First-principles data

crystal & space group & case & method & result \\
\hline
Nb2TiC3 & P-3m1 & spin-orbit: if heavy & phonons alone in r²SCAN, at 300 K & phonon-limited electrical resistivity at 300 K 22.07 micro-ohm cm; electron mean free path λ at 300 K (r2SCAN, with any SOC correction) 4.3 nm \\
Al4Cu3Co & P4/mmm & (103) face & r2SCAN & surface energy per unit area 1.48 J/m2 \\